DFT results

Calculations on heavily doped Si (Fd-3m) with Ga substituting for 0.781% of the host atoms (3.9×10²⁰ cm⁻³) (regularly spaced neutral dopants, constrained to the pristine r2SCAN cell, no SO coupling) with TASK on r²SCAN geometries (remark: not checked against measurements) yield a number of free holes per dopant of 1.